{"formula": "calcium tungsten oxide Ca3WO6", "sg": "R-3", "case": "+2% biaxial strain in (0001), no Poisson relaxation", "xc": "DFT (r2SCAN)", "mean nearest-neighbour (NN) spacing [Å]": 2.061, "minimum first-shell distance around W [Å]": 1.943, "d_max from W to its first coordination shell [Å]": 1.950}
{"formula": "hafnium molybdenum selenide HfMoSe10", "case": "freestanding sheet", "xc": "DFT (LDA)", "mean nearest-neighbour (NN) spacing [Å]": 2.504, "thickness d from the bottommost to the topmost atom [Å]": 4.695, "a [Å]": 3.545, "unit-cell parameter b [Å]": 12.16, "average distance from the Mo site to its 8 nearest neighbors [Å]": 2.594}
{"formula": "hafnium titanium tantalum nitride HfTi2Ta3N6", "sg": "Pmm2", "case": "[001] axis strained by +1.5%, remaining dimensions unchanged", "xc": "DFT-PBE", "mean nearest-neighbour (NN) spacing [Å]": 2.178, "minimum first-shell distance around Ti [Å]": 2.144, "d_max from Ti to its first coordination shell [Å]": 2.298}
{"formula": "ScRuP", "sg": "P-62m", "case": "+2% biaxial strain in the (0001) plane, other dimensions held", "xc": "DFT-PBE", "mean nearest-neighbour (NN) spacing [Å]": 2.564, "minimum first-shell distance around P [Å]": 2.432, "d_max from P to its first coordination shell [Å]": 2.735}
{"formula": "Ca3LaTa3O12", "sg": "R3m", "case": "on the lattice of Sr3LaTa3O12", "xc": "DFT-PBEsol", "mean nearest-neighbour (NN) spacing [Å]": 2.042, "average distance from the Ca site to its 12 nearest neighbors [Å]": 2.811}
{"formula": "indium gallium aluminum nitride InGaAl4N6", "sg": "Cm", "case": "-3% biaxial strain in (010), no Poisson relaxation", "xc": "DFT-PBE", "mean nearest-neighbour (NN) spacing [Å]": 1.886, "minimum first-shell distance around In [Å]": 2.060, "d_max from In to its first coordination shell [Å]": 2.114}
{"formula": "niobium tungsten selenide NbW3Se8", "case": "freestanding sheet", "xc": "DFT-PBEsol", "mean nearest-neighbour (NN) spacing [Å]": 2.531, "thickness d from the bottommost to the topmost atom [Å]": 3.391, "a [Å]": 3.307, "unit-cell parameter b [Å]": 11.47, "average distance from the Se site to its 3 nearest neighbors [Å]": 2.539}
{"formula": "magnesium iodide MgI2", "case": "freestanding sheet", "xc": "DFT-PBEsol", "mean nearest-neighbour (NN) spacing [Å]": 2.910, "thickness d from the bottommost to the topmost atom [Å]": 3.340, "a [Å]": 4.129, "average distance from the I site to its 3 nearest neighbors [Å]": 2.910}